Computed values

* Na₃HF₂ (space group Immm), uniaxially strained by +1.6% along [001]: LDA ΔE vs. the undeformed cell 0.539 meV/atom, stress along the uniaxial loading direction (positive for tension) 1.119 GPa
* Mg₂NaRbAs₂ (space group P4mm), using the KNaMg₂As₂ cell parameters: r²SCAN (remark: without LO-TO splitting) ω_max(Γ) 309 cm⁻¹
* Cr₂FeS₄ (space group C2/m), at 3 GPa: r²SCAN lowest q = 0 optical phonon frequency ν_opt (minus sign if imaginary) 123.4 cm⁻¹
* pyrochlore Sc₂Si₂O₇ (space group Fd3̄m), at 8 GPa: GGA-PBEsol theoretical E_g^dir 3.993 eV
* Ga₃InS₄Te₂ (space group Cm): GGA-PBEsol atomic volume 26.7 A^3/atom
* Mg2Sn2P3Sb (space group C2): r²SCAN atomic volume 27.1 A^3/atom
* AlNb (space group Cmmm): HSE06 near-Fermi-level density of states (DOS, window half-width ≈ 0.2 eV) 0.316 states/eV per atom, average v_F 7.177 10⁵ m/s
* Al₃GaAs₂PSb (space group Pm), +0.5% isotropic strain within the (001) plane: GGA-PBEsol ΔE vs. the undeformed cell 0.541 meV/atom, average in-plane stress (σ_xx + σ_yy)/2 (tensile > 0) 0.728 GPa
* Cu₂Se (space group Pn3̄m): HSE06 highest zone-center phonon frequency of the computed cell 320.3 cm⁻¹
* Ru₃Nb (space group P6₃/mmc), using the WRu₃ cell parameters: r²SCAN+rVV10 near-Fermi-level density of states (DOS, window half-width ≈ 0.2 eV) 1.267 states/eV per atom
* RbCdIrI4Cl2 (space group C2): PET-MAD-S 1.6 (machine-learned potential) G_Hill 5.61 GPa, Hill-averaged Young's modulus 14.99 GPa, highest zone-center phonon frequency of the computed cell 304.8 cm⁻¹, Poisson's ratio ν_H in the Hill approximation 0.336, longitudinal sound speed in the polycrystalline material 2.177 km s⁻¹, transverse sound velocity v_t of the polycrystalline aggregate 1.082 km s⁻¹
* AgHI2 (space group I4/mcm), on the lattice of KHI2: r²SCAN ⟨d_NN⟩ 2.376 angstrom, average distance from the Ag site to its 8 nearest neighbors 3.685 angstrom
* InAgTe₂ (space group R3m): r²SCAN D_calc 5.787 g/cm³, ⟨d_NN⟩ 2.774 angstrom, a-axis length 4.619 angstrom, c-axis lattice parameter 22.27 angstrom, closest interatomic contact involving silver 2.726 angstrom; vs expt.: InAgTe2 (chalcopyrite, I-42d): density = 6.12 g/cm³ (X-ray)
* AlZnSbTe (space group R3m): GGA-PBEsol Debye temperature derived from elastic moduli 251.2 K
* AlNaS₂ (space group R3̄m): r²SCAN D_calc 2.209 g/cm³, ⟨d_NN⟩ 2.469 angstrom, a-axis length 3.587 angstrom, c-axis lattice parameter 23.09 angstrom, average distance from the Na site to its 2 nearest neighbors 2.559 angstrom
* IrLiCs₂Br₆ (space group P3̄m1): TM (remark: doubtful) directional harmonic mean hole mass ⟨1/m_h*⟩⁻¹ 2.193 m0